We ran r²SCAN on full-Heusler Ni2HfSn (space group Fm-3m) and found that its incompressibility is 170 GPa. When C14H15N3O (space group P21) is calculated with r²SCAN+rVV10, the incompressibility is 13 GPa. We ran r²SCAN on Zn2P2O7 (dizinc pyrophosphate) (space group P-1) and found that its incompressibility is 92 GPa. We ran r²SCAN+rVV10 on Mg4TeSe3 (space group R3m) and found that its incompressibility is 47 GPa. We ran r²SCAN on rhombohedral LZP and found that its incompressibility is 81 GPa. When La4InGe3 (space group Pmm2) is calculated with r²SCAN, the incompressibility is 62 GPa. We ran r²SCAN on GdMgPt (space group P-62m) and found that its incompressibility is 88 GPa. When Tl2ZrS3 (space group P21/m) is calculated with r²SCAN+rVV10, the incompressibility is 38 GPa.